Computed values

With rev-vdW-DF2, we obtain for an ordered monolayer of the phosphonic acid C18H39O3P (R-PO(OH)2 → RPO3H* + H*, R = octadecyl, H* on a surface anion) on (001) face of bare monoclinic HfO2 (remark: not checked against measurements; a small difference, which magnifies errors; at one density or more, protons moved, so the layer isn't quite the equation's product; at one density or more, includes a rearrangement of the surface) a differential reaction energy per molecule from 2.53 to 3.79 molecules/nm² (negative = favorable) of -4.5 eV.

Calculations on gaseous Ti(NH2)4⁺ (doublet, cation of: tetraamidotitanium) with ωB97X-D3(BJ) yield a length of the shortest bond between central Ti and ligand N of 1.845 Å, a max. central atom-ligand distance d(Ti-N) of 2.096 Å, a smallest N–Ti–N valence angle of 96 ° and a widest N–Ti–N angle of 116 °.

With HSE06 on r²SCAN geometries, we obtain for an In atom (bonded to 4 O; to 5 O without the defect; 3.73 Å from the defect) at an O vacancy holding two H (charge +2; as one H on metal and a hydroxyl; the missing O was bonded to 1 In, 1 Ga and 1 Zn; nearest metals Ga at 1.8 Å, In at 2.1 Å, Zn at 2.6 Å, Ga at 3.1 Å and Zn at 3.8 Å) in low-density a-InGaZnO4 model with ρ = 4.75 g·cm⁻³ (remark: such values missed their lab check, which had only other elements; a learned potential made the glass; the sign means little, as η is near 1) an indium-115 quadrupolar coupling C_Q of -317 MHz.

Calculations on wz-AlN with Zr and compensating vacancies on 18.8% and 6.25% of the cation lattice sites, respectively (zero stress, one Al36Zr9N48 SQS supercell, best unconstrained minimum-energy path found for switching 48 f.u.) with r2SCAN (remark: not checked against measurements) yield a polarization reversal barrier of 54.1 meV per formula unit.

With B3LYP-D4/C-PCM, we obtain for the aqueous cleavage of the Si-O bond of Si(OH)3-OSiH3 (a cluster model of SiO2) by HF (1 further explicit water, etchant at 1 mol/L, associative path) (remark: this method missed its lab check) a ΔG at 25 °C from the lower to the upper of the two points defining the ωB97M-V barrier of 84.9 kJ mol⁻¹.

Calculations on polar orthorhombic (Pca21) HfO2 with Ti on 6.25% of the cation sites ((001) film at -3% biaxial strain, one quasi-random Hf30Ti2O64 cell, uniform polarization reversal through the tetragonal structure) with LDA (remark: the same calculation in r2SCAN+rVV10 missed its lab check; the tetragonal structure is no minimum here, so the path may pass by others; real films switch at far lower fields) yield a forward intrinsic coercive field (maximum-slope estimate from the switching path) of 20.8 MV/cm and an intrinsic coercive field from max. dE/dP along the path, backward switching of 20.7 MV/cm.

Calculations on SiH3F on a tetragonal MoSi2(110) surface terminated by both Mo and Si atoms with optB88-vdW//rev-vdW-DF2 (remark: the same calculation in rev-vdW-DF2 missed its lab check on binding energies) yield a free energy of adsorption with harmonic vibrational contributions at 200 °C and 10 Pa of -0.07 eV, a free energy of adsorption with harmonic vibrational contributions at 300 °C and 10 Pa of 0.18 eV and a free energy of adsorption with harmonic vibrational contributions at 400 °C and 10 Pa of 0.42 eV.

Calculations on LiAg (space group I41/amd) (r2SCAN structure) with r²SCAN+SOC (remark: the lattice has imaginary phonons at 295 K in one or more functionals) yield a ⟨vF⟩ of 10.2 ×10⁵ m/s.

Calculations on the gas-phase dissociative ionization e⁻ + RhCp(C2Me2)(CO) → RhCp(C2Me2)⁺ + CO + 2 e⁻ (C2Me2: 2-butyne) with ωB97M-V//ωB97X-D3(BJ) (remark: not checked against measurements) yield a thermochemical threshold at 0 K of 8.06 eV.

With r²SCAN + T-matrix and Boltzmann transport, we obtain for Cl on P's site in zinc-blende BP (space group F-43m) (charge +2, no free-carrier scattering) (remark: this method missed its lab check on dopants that give free carriers) a lattice heat conductivity for 1 × 10¹⁷ defects per cubic centimetre at 300 K of 468 W m-1 K-1, a lattice thermal conductivity at 300 K for a defect concentration of 1 × 10¹⁸ cm⁻³ of 442 W m-1 K-1, a phonon contribution to the thermal conductivity at 300 K with 1 × 10¹⁹ defects per cm³ of 345 W m-1 K-1, a lattice thermal conductivity at 300 K for a defect concentration of 1 × 10²⁰ cm⁻³ of 171 W m-1 K-1 and a lattice thermal conductivity at 300 K for a defect concentration of 1 × 10²¹ cm⁻³ of 60.6 W m-1 K-1.

With ωB97M-V//r²SCAN+rVV10, we obtain for the etch step (*O)2SiF(OH) + HF(g) + NH3(g) → (*O)SiF2(OH) + *OH + NH3(g) (HF breaking the Si-O back bond, with NH3 as the proton's relay) on amorphous SiO2 with 4.1 OH per nm² (at a site where one Si atom starts bonded to F at 1.59, O at 1.59, O at 1.61, O at 1.63 Å, 1.45 nm² cell) (remark: r2SCAN+rVV10 missed its lab check on barriers; a better way to the gas may need less; one patch of a glass that a learned potential made; one site of one small amorphous model; the reference surface relaxed to a lower form; the surface is metastable, as it has a lower form) a highest overall barrier between any state and a later state, with the desorption step counted of 1.02 eV.

Calculations on the aqueous reaction CH3C(O)OOH + H14Si9 (SMILES [SiH2]1[SiH]2[SiH2][SiH]3[SiH2][SiH]1[SiH2][SiH]3[SiH2]2) → CH3COOH + H14OSi9 (SMILES O1[SiH2][SiH]2[SiH2][SiH]3[SiH2][SiH]1[SiH]([SiH2]2)[SiH2]3) (1 mol dm⁻³ in pure water, undissociated forms, no explicit solvent) with r²SCAN-D4/SMD//B3LYP-D4 (remark: checked against only a few measurements) yield a ΔG at 25 °C of -455.5 kJ mol⁻¹.

Calculations on a 5-layer stack of BN in Ab Bc Cb Bc Ca stacking (stacking order: bottom → top, anions: uppercase) with LDA (remark: not checked against measurements) yield a lattice constant (fixed at the monolayer value) of 2.489 Å, a Δφ (electrostatic potential in vacuum, above minus below) of 301.1 mV and an out-of-plane 2D polarization (positive upward) of 2.666 pC/m.

With transition-state theory on rev-vdW-DF2//r²SCAN+rVV10, we obtain for the reaction O-H* + HfI4 → O-HfI3* + HI on model native oxide of W: a-WO3, 4.1 OH nm⁻² (in-plane cell area 1.46 nm², pressure of the gas 10 Pa) (remark: not checked against measurements; one patch of a glass that a learned potential made) an EA (Arrhenius) for volatile product desorption at 250 °C of 0.24 eV and a log10 of the first-order rate constant for desorption of the gaseous product in s⁻¹ at 250 °C of 12.2.

Calculations on polar orthorhombic (Pca21) HfO2 with Gd on 6.25% of the cation sites and Ta on 6.25% of the cation sites (stress-free, one quasi-random Hf28Gd2Ta2O64 cell, uniform polarization reversal with the polar and spacer layers swapping roles) with PBEsol (remark: the same calculation in r2SCAN+rVV10 missed its lab check; another path to the same state is lower; real films switch at far lower fields) yield a forward intrinsic coercive field (maximum-slope estimate from the switching path) of 14.2 MV/cm and an intrinsic coercive field from max. dE/dP along the path, backward switching of 14.6 MV/cm.

Calculations on the gas-phase reaction MoEt4 → MoHEt3 + C2H4 with transition-state theory on r²SCAN-D4//PBE0-D3(BJ) (remark: not checked against measurements) yield a log10 of the first-order rate coefficient at the high-pressure limit, in s⁻¹, at 200 °C of -5.2, a log10 of the first-order rate coefficient at the high-pressure limit, in s⁻¹, at 300 °C of -2.2 and a log10 of the first-order rate coefficient at the high-pressure limit, in s⁻¹, at 400 °C of 0.0.

With PBE0-D3(BJ)//ωB97X-D3(BJ), we obtain for the gas-phase dissociative electron attachment e⁻ + Y(OMe)3 → Y(OMe)2 + OCH3⁻ (remark: not checked against measurements) a thermochemical threshold at 0 K of 3.10 eV.

Calculations on orthorhombic Mo2CoB2 (space group Immm) with TASK (remark: not checked against measurements) yield an AFS (sum of spin-up and spin-down) of 29.0 Å⁻², a ⟨vF⟩ of 4.06 ×10⁵ m/s and a N(EF) of 0.504 states/(eV atom).

With r²SCAN+rVV10, we obtain for the reaction N(surface) + 3 HF(g) → 3 F(surface) + NH3(g) on AlN(10-10), with one F on each top Al and one H on each top N, after replacing 4.3 N per nm² by 3 F each (in-plane supercell area: 0.93 nm2) (remark: not checked against measurements; a rebuilt layer, which a real surface needn't reach) an integral reaction energy at this coverage, averaged from zero coverage of -3.15 eV and a ΔEr averaged over the coverage interval starting at 3.2 nm⁻² and ending at this coverage of -4.24 eV.

With r²SCAN+rVV10, we obtain for the reaction MoCl5 → MoCl4* + Cl* (dissociative adsorption) on clean Au(111) (1.16 nm² simulation cell) (remark: not checked against measurements) a binding energy before reaction (negative if bound) of -1.91 eV, an energy of the product relative to the separated reactants of -1.60 eV and a ΔE_rxn from the separated reactants to the product, at the most favourable site found of -1.68 eV.

With ωB97M-V//r²SCAN+rVV10, we obtain for the etch step (*Si)SiH3 → *SiH + SiH2(g) (SiH2 leaving) on Si(111), with one H on each top Si atom (1.15 nm² cell) (remark: r2SCAN+rVV10 missed its lab check on desorption; a structure isn't fully relaxed) a net reaction energy after product desorption of 2.71 eV.

Calculations on the reaction CH3* + H* → CH4(g) (recombinative desorption) at the two atoms of the upper terrace's last dimer (Si-CH3 and Ge-H) on 2×1-reconstructed Si(001) with rebonded SB steps and no spectator adsorbates (4.73 nm² simulation cell) with transition-state theory on HSE06-D3(BJ)//r²SCAN+rVV10 (remark: r2SCAN+rVV10 missed its lab check on barriers; a structure isn't fully relaxed; its electronic state is in doubt; the steps were kept buckled, though a level form with spins is lower in some methods) yield a log10[k(400 °C)/s⁻¹] of -5.0, a log10[k(600 °C)/s⁻¹] of -0.8, a log10[k(800 °C)/s⁻¹] of 1.9 and a log10[k(1000 °C)/s⁻¹] of 3.8.

With r²SCAN+rVV10, we obtain for a freestanding (100)-oriented ZrO2 thin film 6 cation layers thick, cut from the ferroelectric orthorhombic Pca2_1 phase (polar axis: c, adsorbed H2O: 3 per face, cell area: 26 Å²) (remark: not checked against measurements) a ratio of mid-film to bulk polar displacement along the bulk polar direction of 101 %, a modulus of the in-plane polar displacement uIP (cations relative to anions, slab centre) of 0.292 Å and an abs. OOP polar displacement, cations vs. anions, film center of 0.000 Å.

With harmonic transition-state theory on RPBE//rev-vdW-DF2, we obtain for the surface reaction PtI2* → PtI* + I* on the Si-terminated PtSi(011) surface (axes b < a < c) a log10(k1/s⁻¹), forward step, T = 200 °C of 10.7, a log10(k1/s⁻¹), forward step, T = 300 °C of 11.0, a log10(k1/s⁻¹), forward step, T = 400 °C of 11.2 and a log10 of the reverse rate constant in s⁻¹ at 300 °C, per site at unit coverages of 6.6.

With r²SCAN+SOC, we obtain for cubic rubidium hexabromoantimonate(IV) (space group Fm-3m) (r2SCAN lattice parameters and atomic positions) (remark: without dispersion, so weakly bound layers or chains may lie too far apart) a ⟨vF⟩ of 2.64 ×10⁵ m/s.

Calculations on antiparallel bilayer PtS2 with AbC AcB stacking (under +2% biaxial strain, stacking listed bottom to top, anions in uppercase) with r²SCAN+rVV10 (remark: not checked against measurements) yield a valence band edge vs. the vacuum level above the top surface (at 0.25 of the way along Γ→K) of -6.085 eV, a fraction of the VBM probability density in layer 1 from the bottom of 54 %, a fraction of the VBM probability density in layer 2 from the bottom of 46 %, a conduction band minimum (CBM) relative to the top-side vacuum level, at 0.50 of the way from Γ to M of -4.856 eV, a layer 1 contribution to the CBM (layers counted from the bottom) of 41 % and a layer 2 contribution to the CBM (layers counted from the bottom) of 59 %.

With r2SCAN, we obtain for an antimony substitutional on lanthanum (SbLa) in A-type lanthanum oxide (charge state +2, at the O site coordinated by 4 La at 2.37–2.45 Å) a Bader partial charge q on one oxygen atom lying 1.6 Å from the defect center of -1.34 e, an average partial charge from Bader analysis of 3 oxygen atoms 2.1 Å away from the defect center of -1.34 e, an average partial charge from Bader analysis of 3 lanthanum atoms 2.6 Å away from the defect center of 2.10 e, an average partial charge from Bader analysis of 3 oxygen atoms 3.7 Å away from the defect center of -1.37 e, an average partial charge from Bader analysis of 3 oxygen atoms 3.8 Å away from the defect center of -1.41 e and a Bader partial charge q on one lanthanum atom lying 4.2 Å from the defect center of 2.10 e.

Calculations on Cl_O in amorphous In-Ga oxide (In:Ga = 1:2) (O site, d(O–Ga) = 1.94, 1.97 Å and d(O–In) = 2.19 Å in the pristine structure, EF = E_CBM, chemical potentials from ½Cl2 and ½O2) with HSE06 (relaxed in HSE06) (remark: a learned potential made the glass; not checked against measurements; one site in one model) yield a formation energy at charge +1 of 1.37 eV.

Calculations on tetragonal Zr2Ag (space group I4/mmm) (r2SCAN lattice parameters and atomic positions) with HSE06 + Boltzmann transport with a constant mean free path (remark: not checked against measurements) yield a transverse orbital magnetoresistance Δρ/ρ at Bλ = 100 T nm (averaged over three axes) of 0.72 %, a transverse orbital magnetoresistance Δρ/ρ at Bλ = 1000 T nm (averaged over three axes) of 29 %, a longitudinal orbital MR ratio [ρ(B) − ρ(0)]/ρ(0) at Bℓ = 100 T nm, three-axis mean of 0.58 % and a longitudinal orbital MR ratio [ρ(B) − ρ(0)]/ρ(0) at Bℓ = 1000 T nm, three-axis mean of 20 %.

Calculations on an isolated neutral Rh–Hf atom pair (b = 0 trajectory on the lowest electronic state found, as a function of relative translational energy) with scalar-relativistic r²SCAN (remark: not checked against measurements; lacks spin-orbit coupling, which matters here) yield a classical turning point at 1 eV of 1.657 Å, a classical turning point at 3 eV of 1.616 Å, a classical turning point at 10 eV of 1.514 Å, a classical turning point at 30 eV of 1.362 Å and a classical turning point at 100 eV of 1.146 Å.

Calculations on near-interface V_O, amorphous HfO2 on 1L WSe2 (a-HfO2, distance to interface 2: 4.2 Å, site coordination: 3 Hf, EF = E_VBM(ML WSe2), reference: O2 molecule) with HSE06+D3(BJ) (remark: one site in one model; not checked against measurements) yield a formation energy of the defect with charge q = +1 of 5.04 eV.

Calculations on polar orthorhombic (Pca21) ZrO2 with Al on 9.38% of the cation sites and V on 9.38% of the cation sites (cell and ions relaxed to zero stress, single Zr26Al3V3O64 SQS cell, single-domain state, 1 along the long axis, 3 along P measured from the fluorite phase) with PBEsol (remark: not checked against measurements) yield an elastic tensor component C44 of 64 GPa, an elastic tensor component C55 of 46 GPa and an elastic tensor component C66 of 66 GPa.